First-principles data

crystal & symmetry & method & result \\
\hline
YCrNpO6 & P-31c & r2SCAN+U & yttrium electric field gradient (V$_{zz}$) -1.88 ×10²¹ V/m²; EFG asymmetry parameter η at the Y site 0.00; chromium electric field gradient (V$_{zz}$) -0.47 ×10²¹ V/m²; EFG asymmetry parameter η at the Cr site 0.00; absolute value of the nuclear quadrupole coupling constant of chromium 1.71 MHz; max. NQR freq. (Cr) 0.853 MHz \\
Cu$_{10}$Si$_{3}$ & P6$_{3}$/m & r²SCAN & ⟨q$_{Bader}$⟩(Cu) -0.01 e; ⟨q$_{Bader}$⟩(Si) 0.04 e \\